Simulation summary

| Formula | Space group | System | Functional | Remark | ⁶⁹Ga quadrupole coupling constant [MHz] | Voronoi spin population of the atom [electrons] |
|---|---|---|---|---|---|---|
| wurtzite GaN | P63mc | Co on Ga's site, charge 0, spin 2, about Cs symmetry, nucleus: Ga with 4 N at 1.94 to 1.95 Å, 3.18 Å from the atom with the most spin, mean of 2 alike, the lower in isotropic coupling's size of 2 such | PBEsol on HSE06 geometries | not a gapped ground state in this method | 1.42 | 0.011 |